Computed values

With r2SCAN, we obtain for Sc2IrPd3Si4 in P-4m2 a Fermi-level DOS including spin-orbit effects of 0.39 per eV per atom.